Simulation summary

rSCAN gives InAlO3 (R3m) a harmonic mean of the directional hole effective masses of 4.409 m_0.
AM05 predicts that Mg₂Ge₂N₃Cl₃ (No. 146) (under biaxial strain of +3.6% in the (101̄0) plane) (remark: doubtful) has a harmonic mean of the directional hole effective masses of 0.937 m_0.